Computed values

Formula; Symmetry; Case; Method; Cell volume per atom [A^3/atom]
InAl2N3; #139; -; DFT-PBE; 10.2
FeCoNi; I4mm; -2% biaxial strain in the (100) plane; EAM (force field); 11.0